First-principles data

[PBE+D3] La2S2Te (I4/mmm), at 2 GPa: mean electron effective mass = 0.40 electron masses
[DFT-PBE] CaZnRh4O8 (F-43m): mean electron effective mass = 0.69 electron masses
[DFT-PBE] Mg4PI5 (P-62m): mean electron effective mass = 0.23 electron masses
[GLLB-SC] ordered Cd0.5Zn0.5Te (R3m), +2% uniaxial deformation along [11-20], cell otherwise fixed: mean electron effective mass = 0.08 electron masses
[DFT-PBEsol] CuBS2 (I-42d): mean electron effective mass = 0.42 electron masses
[rev-vdW-DF2] PbGeO2 (Cmc2_1), same cell size and shape as SnGeO2: mean electron effective mass = 0.45 electron masses
[DFT-PBE] CdPbO2 (P4mm), pressure: 4.5 GPa (remark: doubtful): mean electron effective mass = 0.58 electron masses
[r2SCAN+D3(BJ)] CdSnO3 (R32): mean electron effective mass = 0.18 electron masses
[DFT-r2SCAN] BaSrTi2O6 (Amm2): mean electron effective mass = 0.68 electron masses
[DFT-PBEsol] RbAsF6 (R-3): mean electron effective mass = 0.92 electron masses
[DFT-PBEsol] Sc2TaNbO8 (C2): mean electron effective mass = 2.91 electron masses
[DFT-PBEsol] SiSe2 (P6222): mean electron effective mass = 0.16 electron masses
[DFT (LDA)] MgMnSSe (Pmm2) (remark: not the ground state): mean electron effective mass = 1.34 electron masses
[MS2] Mg4HfTiSe8 (P2221): mean electron effective mass = 1.05 electron masses
[PBE+D3] 2H-SiC (P6_3mc), under biaxial strain of -0.8% in the (10-10) plane: mean electron effective mass = 0.36 electron masses [measured: unstrained SiC (phase not stated): electron mass 0.6 m_e]
[DFT-r2SCAN] Al6N5P (Cm), -1% biaxial strain in the (001) plane: mean electron effective mass = 0.28 electron masses
[DFT-PBE] Pb3MgSe4 (R-3m): mean electron effective mass = 0.23 electron masses
[DFT-PBEsol] YGa2AlO6 (Cm): mean electron effective mass = 0.32 electron masses
[DFT-PBE] cubic perovskite YAlO3: mean electron effective mass = 0.46 electron masses
[DFT-PBEsol] ordered Ga0.75Al0.25Sb (Amm2), pressure: 1.5 GPa: mean electron effective mass = 0.03 electron masses
[DFT-PBEsol] tetragonal ZrO2, pressure: 8 GPa: mean electron effective mass = 0.72 electron masses
[GLLB-SC] HfZrTi2S8 (Pm), -3.6% biaxial strain in the (001) plane (remark: doubtful): mean electron effective mass = 0.42 electron masses
[PBE+D3(BJ)] alpha-quartz SiO2: mean electron effective mass = 0.51 electron masses [measured: SiO2 (amorphous): electron mass 0.5 m_e (film, tunnelling effective mass, thermally grown thin oxide, Fowler-Nordheim tunnelling)]
[DFT-PBEsol] ScGaInAlO6 (Cm), +1.6% strain applied along the [010] axis: mean electron effective mass = 0.33 electron masses